With r²SCAN molecular dynamics, we obtain for the recoil ejection of F from the surface of AlN(0001) with an F to top-Al ratio of 3:4 (kick along the outward normal to the F atom, which has 2 F-Al bonds to the surface and lies 0.49 Å below the highest atom, 1.00 nm² cell at 0 K) (remark: not checked against measurements) an est. post-escape outward K.E. of F (recoil energy 8.445 eV) of 0.59 eV and an est. post-escape outward K.E. of F (recoil energy 10.3 eV) of 2.42 eV.

With r²SCAN molecular dynamics, we obtain for the recoil ejection of F from the surface of amorphous InGaZnO4 bearing OH, reconstructed and then loaded with 0.9 HF per square nanometre (kick along the outward normal to the F atom, which has 1 F-Ga bond to the surface and lies 0.22 Å below the highest atom, 1.16 nm² cell at 0 K) (remark: not checked against measurements; a learned potential made the glass) an est. post-escape outward K.E. of F (recoil energy 6.012 eV) of 0.31 eV and an est. post-escape outward K.E. of F (recoil energy 8.412 eV) of 2.58 eV.